DFT results

revPBE predicts that the (110) surface of NbC (F-43m) (13.7 Å film) (remark: doubtful: it includes the strain energy of another functional's geometry) has a surface energy γ of 1.8 J m⁻². In the lab, NbC (Fm-3m) shows a mean surface energy of 2.35 J/m².
rev-vdW-DF2 predicts that GeBi2Sb2Te7 (P3m1) has an incompressibility of 36 GPa.
SCAN gives a substitutional Zr impurity at the Sc site (Zr_{Sc}) in Sc2GaN3 (P-3m1) (sublattice concentration 1/8) (remark: doubtful: it includes the strain energy of another functional's geometry) a substitution energy of 0.6 eV.
rev-vdW-DF2 predicts that GeSb2S2Te2 (R3m) has a cell length a of 4.076 angstrom and a unit cell dimension c of 38.80 angstrom.
revPBE gives the (010) surface plane of AgCu2Sn (P21/m) (6.7 Å thick) a surface energy γ of 0.8 J m⁻².
GLLB-SC gives ordered In0.5Al0.25Ga0.25P0.75As0.25 (Amm2) an electron band mass of 0.13 mₑ.
PET-OMat-S (machine-learned potential) gives Mg2NiZnSn2 (R3m) a formation enthalpy of -0.2 eV/atom.
PET-OMat-S (machine-learned potential) gives Ni6PGaSn (P-6) a formation enthalpy of -0.3 eV/atom.